{"compound": "monoclinic InGaO3", "space_group": "Cm", "method": "PBE", "calculated minimum vertical band gap [eV]": 1.166, "experiment": "InGaO3 (β-Ga2O3 type, C2/m): band gap 3.3 eV (approximate)"}
{"compound": "GeSi2O6", "space_group": "C222", "method": "LDA", "calculated minimum vertical band gap [eV]": 4.319}
{"compound": "orthorhombic GeSc2Se2Te2", "space_group": "Imm2", "system": "(001) in-plane biaxial strain of -3%", "method": "PBE+SOC", "remark": "doubtful: the gap is so narrow that the bands may be crossed or inverted", "calculated minimum vertical band gap [eV]": 0.037}
{"compound": "monoclinic Ga6Al2NP7", "space_group": "Pm", "system": "under biaxial strain of +1.6% in the (100) plane, other dimensions fixed", "method": "HSE06@PBE", "calculated minimum vertical band gap [eV]": 1.387}
{"compound": "InGaSe2", "system": "2D sheet, +1.2% in-plane biaxial strain", "method": "PBE", "calculated minimum vertical band gap [eV]": 1.300}
{"compound": "cubic HfPtSi", "space_group": "F-43m", "system": "(110) in-plane biaxial strain of +2%", "method": "PBE0@PBE", "calculated minimum vertical band gap [eV]": 2.994}
{"compound": "rhombohedral AlB4N5", "space_group": "R3m", "system": "(10-10) in-plane biaxial strain of +2%", "method": "PBE", "calculated minimum vertical band gap [eV]": 3.725}
{"compound": "hexagonal SnSiO4", "space_group": "P63mc", "method": "PBE0@PBE", "calculated minimum vertical band gap [eV]": 5.688}
{"compound": "Ba2AgO6I", "space_group": "Fm-3m", "system": "at 9 GPa", "method": "HSE06", "calculated minimum vertical band gap [eV]": 0.914}
{"compound": "tetragonal GaAlSb2", "space_group": "P-4m2", "method": "HSE06@PBE", "calculated minimum vertical band gap [eV]": 1.114}
{"compound": "monoclinic Bi3SbSeTe5", "space_group": "Cm", "system": "(100) in-plane biaxial strain of -1%", "method": "HSE06@PBE", "calculated minimum vertical band gap [eV]": 0.452}
{"compound": "tetragonal Sn2ZrTiO6", "space_group": "P4mm", "method": "GW (G0W0@PBE)", "calculated minimum vertical band gap [eV]": 3.386}